H-terminated GaN(0001) apart from the reaction site, reaction NH2* + H* → NH3(g) (recombinative desorption) at two neighbouring top atoms (Al-NH2 and Ga-H), H on three top atoms in four, 1.05 nm² cell by r2SCAN+rVV10 -> N-H distance at the transition state (a bond that the reaction forms) 1.42 Å, Ga-H distance at the transition state (a bond that the reaction breaks) 1.82 Å, Al-N distance at the transition state (a bond that the reaction breaks) 1.89 Å, lower bound on the transition state's imaginary frequency 1184 cm-1
monolayer of PtSe₂ atop a polar Ga₂Se₃ monolayer isostructural with α-In₂Se₃, 1×1 on 1×1 cells, the polar layer strained to fit, the polar layer's dipole towards PtSe2, which lies on its fourfold side by r2SCAN+rVV10 (remark: not checked against measurements) -> valence band maximum relative to the vacuum above (at 0.28 of the way from Γ to M) -5.041 eV, share of the valence band maximum on layer 1 from the bottom 100 %, share of the valence band maximum on layer 2 from the bottom 0.00 %, conduction band minimum relative to the vacuum above (at 0.44 of the way from Γ to M) -4.363 eV, share of the conduction band minimum on layer 1 from the bottom 4 %, share of the conduction band minimum on layer 2 from the bottom 96 %
a free-standing (010) film of 8 cation layers cut from polar orthorhombic (Pca21) Hf0.5Zr0.5O2, polar axis c, Hf and Zr in alternate planes, with 2 H2O taken up on each face per 27 Å² cell by HSE06 on r2SCAN+rVV10 geometries (remark: this method missed its lab check; sensitive to the arrangement of H; the k-mesh can miss a band edge) -> ionisation energy (from the bulk band edge, mean of both faces) 7.78 eV
Sr-doped antipolar orthorhombic Pbca ZrO₂ with 3.12% Sr on the cation sites and 1.56% charge-compensating O vacancies on the O sites, clamped to the polar phase's (111) plane at +3% biaxial strain, in its own lowest orientation, one quasi-random Zr31SrO63 cell by GGA-PBEsol (remark: not checked against measurements) -> shortest edge of the pseudocubic cell 5.116 Å, middle edge of the pseudocubic cell 5.151 Å, longest edge of the pseudocubic cell 5.325 Å
gas-phase reaction Si(CH3)3(N(CH3)2) + HOSiH2OSiH2OH → Si(CH3)3(OSiH2OSiH2OH) + HN(CH3)2, second reactant: a molecular model of a pair of neighbouring silanols; surface modeled: silica by ωB97M-V//ωB97X-D3(BJ) (remark: not checked against measurements; a proton relay through the neighboring OH wasn't searched, and can be far lower; part of the path wasn't followed, so the barrier may be higher) -> activation enthalpy at 298 K (from separated reactants, singlet path) 20.0 kJ/mol
monoclinic Ga₂O₃, H at an interstitial site next to a Be-on-Ga substitution, charge +1, at a 4-fold site of Ga, C1 symmetry, local vibrational mode: the highest of 3, mainly a stretch of O-H by r²SCAN -> share of the mode's kinetic energy (on the defect's H) 0.94, share of the mode's kinetic energy (on an O 0.97 Å from the defect's H) 0.06
5-layer stack of WS2 in AbA BcB CbC BaB AcA stacking, sites lettered from the bottom, anions in capitals by HSE06-D3(BJ) on r2SCAN+rVV10 geometries (remark: not checked against measurements) -> electrostatic potential step (vacuum above minus below) -146.8 mV, out-of-plane 2D polarization (positive upward) -1.300 pC/m
alpha-Al2O3 in R-3c, C on O's site next to N on O's site, charge 0, spin 1/2, about C1 symmetry, nucleus: Al with 5 O at 1.84 to 2.01 Å and 1 N at 1.92 Å, 2.81 Å from the atom with the most spin by r2SCAN on HSE06 geometries (remark: the sign means little, as η is near 1) -> quadrupole coupling eQVzz/h of ²⁷Al 4.37 MHz
glassy InGaZnO₄, O atom (bonded to 1 Ga and 2 Zn; 3.00 Å from the defect) at interstitial H (charge -1; as a hydroxyl; nearest metals Zn at 2.3 Å, Zn at 2.5 Å, Zn at 2.6 Å, In at 2.7 Å and Ga at 3.3 Å) by r²SCAN (remark: not checked against measurements; a learned potential made the glass; it may ionize in a larger cell; metals trap two of the electrons, and in HSE06 such forms are almost never as stable as charge +1; without the cell's charged background, about 0.2 eV higher per unit of positive charge; with the core hole its sign may differ) -> initial-state O 1s binding-energy shift (relative to its element's mean in the defect-free film) -0.60 eV, initial-state O 1s binding-energy shift (relative to the same atom without the defect) -0.23 eV
rutile TiO2 with 2 Te for Ti in 8 formula units, one quasi-random cell, stress-free, space group Cm, the ideal rutile cell's axes a ≤ b, single domain at 0 K and fixed strain by GGA-PBEsol (remark: the same calculation in r2SCAN+rVV10 missed its lab check; a very soft mode makes the permittivity uncertain along one axis; the cell is polar, so this may be a frozen ferroelectric's response; undoped rutile TiO2 comes out much too soft) -> mean static permittivity 263, static permittivity along a 317, static permittivity along b 317, static permittivity along c 156
bare RuAl(110), O atom (bonded to Mo, and to Al and 2 Ru of the surface) of intact adsorbed MoOCl4, coverage 1.00 per nm² by r2SCAN ΔSCF on r2SCAN+rVV10 geometries (remark: not checked against measurements; at best metastable, as a reacted form is lower) -> core-level O 1s binding-energy shift (relative to O bonded to Mo in gaseous MoOCl4, after adding the adsorbate-free surface's work function) -3.25 eV, initial-state part of the O 1s shift (relative to O bonded to Mo in gaseous MoOCl4, after adding the adsorbate-free surface's work function) -0.85 eV, final-state (screening) part of the O 1s shift (relative to O bonded to Mo in gaseous MoOCl4, after adding the adsorbate-free surface's work function) -2.40 eV
reaction Ni(iPr-amd)2* → Ni(CH3CH(CH3)NC(CH2)NCH(CH3)CH3)(iPr-amd)* + H* on Ni/Si-terminated NiSi(111) precovered with 2.6 Si per nm², 1.54 nm² cell, iPr-amd: N,N'-diisopropylacetamidinate by r2SCAN+rVV10//rev-vdW-DF2 (remark: the same calculation in rev-vdW-DF2 missed its lab check on clean surfaces' barriers; the clean surface was searched harder than the layer; it binds differently on the clean surface) -> energy of the transition state less that on the clean surface, both relative to the gas 1.63 eV
single oxygen atom adsorbed on a suspended InSe monolayer by HSE (remark: the defect holds the carrier little better than the perfect sheet does; the same atoms are lower as another defect; such values missed their lab check) -> transition level above valence band (+2/+1) -0.46 eV, transition level below conduction band (+2/+1) 2.73 eV, transition level relative to the vacuum level (+2/+1) -6.89 eV, transition level above valence band (+1/0) -0.24 eV, transition level below conduction band (+1/0) 2.51 eV, transition level relative to the vacuum level (+1/0) -6.68 eV
Ge(111), with one H on each top Ge atom, etch step (*Ge)SiHF2 + H2O(g) → *GeH + SiHF2(OH)(g) (H2O breaking the last Si-Ge back bond), 1.25 nm² cell by r2SCAN+rVV10 (remark: its k-points omit Γ, so the gap may be too wide) -> highest occupied level of the slab (before the step, relative to vacuum) -4.89 eV, lowest unoccupied level of the slab (before the step, relative to vacuum) -3.41 eV, highest occupied level of the slab (after the step, with any gaseous product gone, relative to vacuum) -4.69 eV
gas-phase electron-impact dissociative ionization MoO₂(NH₂) + e⁻ → NH₂⁺ + MoO₂ + 2e⁻ by ωB97M-V//ωB97X-D3(BJ) (remark: not checked against measurements) -> thermochemical threshold energy at 0 K 15.30 eV
amorphous In-Ga oxide (In:Ga = 1:1), O atom (neighbours Ga at 2.02 Å (which has 5 O), In at 2.17 Å (5 O), In at 2.19 Å (6 O), Ga at 2.27 Å (4 O); 2.37 Å from the defect) at an O vacancy (charge 0; the missing O was bonded to 3 In and 1 Ga; nearest metals Ga at 1.8 Å, In at 1.8 Å, In at 2.2 Å, In at 2.5 Å and Ga at 3.3 Å) by HSE06 on r2SCAN geometries (remark: such values missed their lab check; a learned potential made the glass) -> quadrupole coupling C_Q of ¹⁷O 2.57 MHz, field-gradient asymmetry η 0.86
bare TiN(100) surface, reaction Mo(NMe2)4 → C8H23MoN4* + H* (by C-H scission, on the surface's metal atoms; Mo(NMe2)4 = tetrakis(dimethylamido)molybdenum) at a full inhibitor layer of bis(dimethylamino)dimethylsilane (bound by SiMe2(NMe2)2 → SiC4H12N* + C2H6N*; 1.1 per nm²), 1.78 nm² cell by rev-vdW-DF2//r2SCAN+rVV10 (remark: not checked against measurements; its electronic state is in doubt) -> transition-state energy (relative to the separated reactants) 1.18 eV, activation barrier (from the adsorbed state) 1.79 eV, shift of the transition-state energy by the inhibitor (inhibited less uninhibited surface, each at its best site) 3.62 eV
amorphous SiO2 with 4.1 OH per nm², etch step (*O)3SiF + MeOH(g) → (*O)2SiF(OCH3) + *OH (MeOH breaking the Si-O back bond), at the Si that starts bonded to F at 1.58, O at 1.60, O at 1.61 and O at 1.63 Å, whose 1.63 Å bond breaks, 1.45 nm² cell by rev-vdW-DF2//r2SCAN+rVV10 (remark: r2SCAN+rVV10 missed its lab check on barriers; one patch of a glass that a learned potential made; one site of one small amorphous model; the reference surface relaxed to a lower form; the surface is metastable, as it has a lower form) -> activation barrier (from the adsorbed state) 1.36 eV, transition-state energy (relative to the separated reactants) 0.71 eV, reverse barrier 1.84 eV
dissociation of adsorbed SiH₂Br₂ into SiHBr₂* and H* on Si-terminated t-MoSi₂(112) (tetragonal) by rev-vdW-DF2 (remark: this method missed its lab check) -> activation barrier from the adsorbed reactant 0.39 eV, energy of the transition state relative to the gas-phase reactant -0.09 eV
HCN adsorbed on Si-terminated TiSi(210) (axes b < c < a) by rev-vdW-DF2 -> shortest bond from adsorbate C to surface Si 1.99 Å, shortest bond from adsorbate C to surface Ti 2.18 Å, shortest bond from adsorbate N to surface Si 1.76 Å, shortest bond from adsorbate N to surface Ti 2.11 Å, C-H bond length within the adsorbate 1.10 Å, C-N bond length within the adsorbate 1.37 Å
P in the Σ5 (001) twist grain boundary of FCC Rh, one solute atom per 0.72 nm² by RPBE (remark: only its sign in r2SCAN was checked against measurements) -> Rice-Wang change in the work of separation per solute atom (negative if embrittling) (solute at its most stable site on either fracture surface) -1.20 eV
an isolated pair of neutral Fe atoms, lowest electronic state found, spin-unrestricted by scalar-relativistic CCSD(T) (remark: less sure, as one determinant describes the pair poorly; unlike r2SCAN's) -> net number of unpaired spins (1.8 Å apart) 8
reaction Al(iPr-amd)Cl* → Al(iPr-amd)* + Cl* on Al-terminated θ-CuAl2(001), iPr-amd: N,N'-diisopropylacetamidinate by harmonic transition-state theory on rev-vdW-DF2 (remark: this method missed its lab check on barriers) -> log10 of the forward rate constant in s⁻¹ (200 °C) 9.6, log10 of the forward rate constant in s⁻¹ (300 °C) 10.4, log10 of the forward rate constant in s⁻¹ (400 °C) 10.9, log10 of the backward rate constant in s⁻¹ (300 °C, per site at unit coverages) 13.1
Si(100)(2×1) with two F atoms per dimer (one on each Si), etch step (*Si)2(*SiF)SiF + HF(g) → (*Si)(*SiF)SiF2 + *SiH (HF breaking the Si-Si back bond; biaxially strained by +2%), 1.23 nm² cell by r2SCAN+rVV10 (remark: not checked against measurements) -> adsorption energy before reaction (negative if bound) -0.43 eV, reaction energy (from the separated reactants to the product) -0.91 eV